DFT results

We ran PET-MAD (a learned potential) on a Σ17(530) Mo GB (variant 2) with C_i in void 1 and found that its grain boundary segregation energy per defect is -2.13 eV, its grain boundary energy is 0.776 J/m² and its excess volume ΔV/A is 0.276 Å.
We ran PET-MAD (a learned potential) on H hopping along Si⁰-Si¹⁺-O at a Si(111)/SiO2 interface, model E (entry 21: Si-Si 2.38 Å, Si-O-Si 127°) at -1.5% strain and found that its form. energy w.r.t. the atom in c-Si is -0.421 eV and its migration barrier is 0.424 eV.
We ran PET-MAD (a learned potential, unrelaxed) on Se for Si in the film (site 10, with 7 Ti and 2 Si as neighbours) at a contact of amorphous Ti0.50Si0.50 on Si, sample 22 and found that its energy of segregation from the bulk is -1.58 eV.
When O-covered Re(0001) is calculated with r2SCAN (VASP, free layers: 2, layers: 6), the oxygen adsorption energy (θ = 1/4 ML) is -3.83 eV, the differential O chemisorption energy (1/4 → 1/2 ML) is -3.70 eV, the change in work function at a coverage of 1/4 monolayer is 0.12 eV and the O–surface stretching frequency at 1/4 ML is 552 1/cm.
When Ga-doped a-Ti<sub>0.50</sub>Si<sub>0.50</sub>/Si contact sample 3 (dopant on Si site 4, layer 1, coordination: 4 Ti + 4 Si) is calculated with HSE06 (our DFT code, unrelaxed), the energy of segregation from the bulk is -1.29 eV and the change in electron Schottky barrier height is 0.0825 eV.
When a Σ3(112) boundary in molybdenum, modeled in a 3-fold cell, with O occupying interstitial void 1 and S substituting for Mo at the roomy site is calculated with DFT (r2SCAN), the grain boundary segregation energy per defect is -1.58 eV, the grain boundary energy is -0.702 J/m², the excess volume ΔV/A is 0.648 Å and the RA is 1.080 fΩ m².
When O hopping along Ge(for Si⁰)-Si²⁺-CH2(for O) at a Si(001)/SiO2 interface, model A (entry 10: Si-Si 2.37 Å, Si-O-Si 138°) at +3.0% strain is calculated with PET-MAD (a learned potential), the energy difference for the hop (final minus initial) is 0.946 eV and the migration barrier is 3.51 eV.
When B_Ge at the a-Ti<sub>0.50</sub>(Si,Ge)0.50/Si<sub>0.5</sub>Ge<sub>0.5</sub> contact (plane 3, site 3, 2 Ge + 2 Si neighbours, sample 3) is calculated with PET-MAD (a learned potential, unrelaxed), the energy of segregation from the bulk is 0.129 eV.
When barium migration along the Al-O-Si⁴⁺ bridge with aluminum in place of one Si⁴⁺ in model A of amorphous SiO<sub>2</sub> (across 1: Si-O-Si angle of 119°) is calculated with PET-MAD (a learned potential), the form. energy w.r.t. the atom in c-Si is -10.3 eV and the energy difference for the hop (final minus initial) is 0.0464 eV.
We ran PET-MAD (a learned potential) on the O/W(110) system at an applied strain of +8% and found that its oxygen adsorption energy (θ = 1/4 ML) is -5.08 eV, its differential O chemisorption energy (1/4 → 1/2 ML) is -4.98 eV, its differential O chemisorption energy (1/2 → 1 ML) is -4.49 eV and its O–surface stretching frequency at 1/4 ML is 449 1/cm.
We ran PET-MAD (a learned potential) on Si hopping along C(for Si³⁺)-O-Si⁴⁺ at a Si(110)/SiO2 interface, model D (across 7: Si-O-Si 127°) at -3.0% strain and found that its energy difference for the hop (final minus initial) is 2.22 eV and its migration barrier is 3.24 eV.
When the Li jump along Si(0)-Si(2+)-O in model A of the SiO<sub>2</sub>/Si(001) interface (entry 10, Si-Si bond length 2.37 Å, Si-O-Si bond angle 138°) at an applied strain of +6.0% is calculated with hybrid DFT (HSE06), the energy difference for the hop (final minus initial) is -0.599 eV and the migration barrier is 0.156 eV.
When B for Si in plane 5 (site 4, with 4 Si as neighbours) at a contact of amorphous Ti0.50Si0.50 on Si, sample 1 is calculated with a tunnelling model on r2SCAN (our DFT code, unrelaxed), the log10 of the specific contact resistivity in Ω·cm² is -9.34.
We ran hybrid DFT (HSE06) on the C jump between two O neighbors of Si⁴⁺ in amorphous SiO<sub>2</sub> (structure A, around site 79, Si-O-Si = 137° and 138°) and found that its energy difference for the hop (final minus initial) is 0.0214 eV and its migration barrier is 2.84 eV.
When the formation of H<sub>3</sub>Si–SiHCl–NH<sub>2</sub> from SiHCl and H<sub>3</sub>Si–NH<sub>2</sub> by insertion is calculated with MP2 (Psi4), the insertion barrier height is -27.46 kJ/mol and the reaction energy ΔE is -209.44 kJ/mol.
We ran PET-MAD (a learned potential) on B hopping along Si¹⁺-Si¹⁺-N(for O) at a Si(110)/SiO2 interface, model A (entry 29: Si-Si 2.38 Å, Si-O-Si 143°) and found that its energy difference for the hop (final minus initial) is -0.105 eV and its migration barrier is 0.849 eV.